First-principles data

orthorhombic Cr3MoN2 (Imm2), in the unit cell of Ti3MoN2
functional: DFT-PBE
remark: doubtful
DOS near EF (about ±0.2 eV): 0.846 states/eV per atom

rhombohedral Co4GeSi3 (R3)
functional: DFT-PBE
lattice parameter a: 6.322 Å
cell length c: 7.803 Å
mass per unit volume: 7.241 g cm⁻³
average nearest-neighbor distance ⟨dNN⟩: 2.332 Å
shortest Si–neighbor distance in the first coordination shell: 2.319 Å
d_max from Si to its first coordination shell: 2.800 Å